Calculated properties

Hacac adsorbed on Rh(100) (Hacac: acetylacetone (enol)) was studied in optB88-vdW//rev-vdW-DF2 (remark: the same calculation in rev-vdW-DF2 missed its lab check on binding energies), where its harmonic free energy of adsorption at 10 Pa (200 °C) equals -0.63 eV, its harmonic free energy of adsorption at 10 Pa (300 °C) equals -0.31 eV and its harmonic free energy of adsorption at 10 Pa (400 °C) equals 0.00 eV.